DFT results

Task: estimate the r2SCAN result for eta2-AlCu [C2/m] (started as C2/m).
Answer: energy of formation -0.2 eV per atom
In experiments on it, the formation enthalpy is -9.8 kcal/mol (298 K).

Task: estimate the PBEsol result for CdZnO2 [R3m].
Answer: density 6.257 g/cm³, mean distance to the nearest neighbour 2.018 Å, lattice constant a 3.366 Å, lattice constant c 17.02 Å and mean distance from the O site to its 4 nearest neighbours 2.090 Å

Task: estimate the GFN1-xTB (tight binding) result for SnGeSi6 [Pm] (uniaxial strain ε = -0.75% along [010]).
Answer: volume 23 Å³ per atom

Task: estimate the PBEsol result for W2MoCo [Fm-3m] (uniaxial strain ε = +1.6% along [111]).
Answer: lattice constant a 6.137 Å, density 15.02 g/cm³, mean distance to the nearest neighbour 2.644 Å, shortest distance from Mo to its first shell of neighbours 2.647 Å, longest distance from Mo to its first shell of neighbours 2.688 Å and mean transverse strain -0.468 %

Task: estimate the PET-OMat-S (machine-learned potential) result for In3AlN3As [Pm].
Answer: energy of formation -0.1 eV per atom

Task: estimate the MACE-MPA-0 (machine-learned potential) result for TaNbN2 [Ama2] (+0.8% biaxial strain parallel to (100)).
Answer: energy relative to the unstrained cell 3.486 meV/atom and mean in-plane stress, positive in tension 6.317 GPa

Q: What does PET-OMat-S (machine-learned potential) give for WMo2 [P-3m1] (-1.5% uniaxial strain along [0001]) (remark: without LO-TO splitting)?
A: The top optical phonon is 233 cm⁻¹.

Task: estimate the PBE result for HfZrTi2S8 [Cmm2] (+1% biaxial strain parallel to (001)) (remark: doubtful: the gap is so narrow that the bands may be inverted).
Answer: hole mass (harmonic mean over directions) 0.250 m_e

Task: estimate the EAM (force field) result for NiAl2 [P-3m1] (remark: doubtful: it relaxed to a cell whose proportions differ from the given one's by over 8%).
Answer: volume 15 Å³ per atom

Task: estimate the PBE result for Zr3Al3C5 [P6_3/mmc].
Answer: density of states within about 0.4 eV of the Fermi level 0.091 states/eV per atom

Q: What does PBEsol give for Cu2CdSnO4 [P312] (+3% biaxial strain parallel to (10-10))?
A: The lattice constant c is 11.94 Å, the density is 6.161 g/cm³, the mean distance to the nearest neighbour is 1.935 Å, the shortest distance from O to its first shell of neighbours is 1.816 Å, the longest distance from O to its first shell of neighbours is 1.897 Å and the strain normal to the (10-10) plane is -3.009 %.

Q: What does MACE-MPA-0+D3(BJ) (machine-learned potential) give for CaZrO3 [R-3]?
A: The elastic Debye temperature is 486.7 K.